Simulation summary

crystal & case & functional & remark & static dielectric tensor component ε_11 = ε_22 at constant strain (3 ∥ c) & ε_∥(0) for E ∥ c at fixed strain \\
\hline
wurtzite-type GaN with scandium substituted on 16.7% of the cation sites & film orientation (0001), 0% biaxial strain, Ga40Sc8N48 simulation cell, one quasi-random structure & r2SCAN & not checked against measurements & 10.19 & 11.78 \\